NaLiCa4Sb2O2 [P2/m] / HSE06 with spin-orbit coupling where it matters, over all directions / CBM effective mass 0.33 m_0
rhombohedral InGe2SbTe6 [R3, no. 146] / r2SCAN+rVV10 / incompressibility 25 GPa
orthorhombic FeSbO3(100) slab [Cmc21, no. 36] / r2SCAN+U / γ_surf 0.73 J/m²
CaSn5 [P-3m1] / r²SCAN / atomic volume 27.0 Å³ per atom